First-principles data

Task: estimate the r2SCAN+rVV10 result for the reaction GeH4(g) → GeH3* + H* (dissociative adsorption; GeH3 goes to the N atom and H to the In atom) at two top atoms that face each other across a trough (bare In and bare N) on bare InN(10-10) (surface supercell of 1.61 nm²).
Answer: Bader charge of the reacting In atom at the transition state 1.46 e, Bader charge of the reacting N atom at the transition state -1.46 e, Bader charge of the reacting Ge atom at the transition state 1.46 e and Bader charge of the reacting H atom at the transition state -0.42 e